Crystal, Symmetry, Case, Functional, Density of states within about 0.2 eV of the Fermi energy [states/eV per atom]
Mg2In3(0001), "R-3m, no. 166", 12.2 Å thick film, r²SCAN+rVV10, 0.504